| Crystal | Symmetry | Case | measured | Functional | Remark | Result |
|---|---|---|---|---|---|---|
| IrLiRb2Br6 | #164 | under biaxial strain of -1.2% in the (11-20) plane | - | PET-OMat-S (machine-learned potential) | - | average volume per atom 32 Å^3/atom |
| alpha-GeSe | - | uniaxial strain ε = +0.5% along [010] | - | r2SCAN+rVV10 | - | lowest optical phonon frequency at Γ (imaginary shown as negative) 32.91 cm-1 |
| Bi3AsSe6 | #160 | under biaxial strain of -1% in the (0001) plane | - | r2SCAN+D4 | - | calculated smallest valence-to-conduction band gap at the same k-point 0.430 eV |
| HgCd2Mg2Te5 | #160 | under biaxial strain of -3.6% in the (0001) plane | - | HSE06 | - | lowest optical phonon frequency at Γ (imaginary shown as negative) 18.47 cm-1 |
| Mg2Ti3 | #166 | under biaxial strain of -1.6% in the (0001) plane | - | GGA-PBEsol | - | mean density of states in a window of roughly ±0.2 eV centred on EF 1.267 states/eV per atom; spin polarization near the Fermi level 0.56 %; largest atomic spin magnetic moment 0.762 μ_B; strain energy 4.502 meV/atom; average in-plane stress (tensile positive) -2.565 GPa |
| Ag3Hg4 | #139 | - | - | HSE06 | - | mean density of states in a window of roughly ±0.2 eV centred on EF 0.246 states/eV per atom |
| AuYSi | #186 | - | - | BEEF-vdW | without LO-TO splitting | maximum zone-center phonon frequency (no LO-TO splitting) 292 cm-1 |
| ScAl3N4 | Amm2 | - | - | LDA | - | average volume per atom 11 Å^3/atom |
| Cu4InEr | #216 | lattice fixed to that of ErAuCu4 | - | GGA-PBEsol | - | magnetic moment per atom 0.5 μB per atom |
| Al4Ti2Lu | #139 | - | - | PET-OMAD-S (machine-learned potential) | - | formation energy per atom -0.4 eV atom⁻¹ |
| Ru2BaGeP | #107 | - | - | GGA-PBEsol | - | single-crystal elastic constant C33 72.00 GPa; single-crystal elastic constant C44 54.66 GPa; orientationally averaged unscreened plasma frequency 3.532 eV; basal-plane Drude plasma energy ħω_p 3.121 eV; Drude ħω_p (c-axis component) 4.237 eV; orientationally averaged ρλ figure of merit 19.51 10⁻¹⁶ Ω m² |
| Co4Pt3Ni | #21 | - | - | GGA-PBEsol | - | formation energy per atom 0.0 eV atom⁻¹ |
| γ-GaSe | - | uniaxial strain ε = -2% along [1-100] | unstrained GaSe (γ, R3m): highest zone-centre phonon = 307.4 cm⁻¹ (single crystal, 298 K, A1 mode, Raman scattering) | LDA | without LO-TO splitting | maximum zone-center phonon frequency (no LO-TO splitting) 316 cm-1 |
| Bi2Zn2Sr | #164 | - | - | HSE06 | - | average volume per atom 29 Å^3/atom |
| Hg2SSe | #115 | - | - | r²SCAN | without LO-TO splitting | maximum zone-center phonon frequency (no LO-TO splitting) 224 cm-1 |
| Rb2LiAlF6 | P-3m1 | -3% biaxial strain in the (11-20) plane, other dimensions held | - | HSE06+BSE | - | Eb (lowest direct exciton) 1.631 eV; n_BSE(589 nm) 1.470 |